{"compound": "Na2Cr3Cl8", "space_group": "C2/m", "method": "r²SCAN+U+rVV10", "Cr 3d orbital occupancy per atom": 4.6, "VBM-referenced center of mass of the occupied Cr 3d partial DOS [eV]": -1.92, "Cl 3p orbital occupancy per atom": 5.6, "VBM-referenced center of mass of the occupied Cl 3p partial DOS [eV]": -3.81}
{"compound": "KVO2(HPO4)", "space_group": "No. 61", "method": "DFT-r2SCAN", "me* [m₀]": 5.60}
{"compound": "C11H16Cl2CuN4", "space_group": "No. 2", "method": "r²SCAN+rVV10", "principal component of the electric field gradient at the copper site [×10²¹ V/m²]": -9.59, "EFG asymmetry (Cu)": 0.27, "magnitude of e²qQ/h at the Cu site [MHz]": 51.0, "maximum copper nuclear quadrupole resonance (NQR) frequency [MHz]": 25.8}
{"compound": "CaAg2F8", "space_group": "No. 15", "method": "DFT-r2SCAN", "principal component of the electric field gradient at the silver site [×10²¹ V/m²]": -23.8, "EFG asymmetry (Ag)": 0.12, "principal component of the electric field gradient at the calcium site [×10²¹ V/m²]": 0.49, "EFG asymmetry (Ca)": 0.85, "magnitude of e²qQ/h at the Ca site [MHz]": 0.482, "maximum calcium nuclear quadrupole resonance (NQR) frequency [MHz]": 0.095}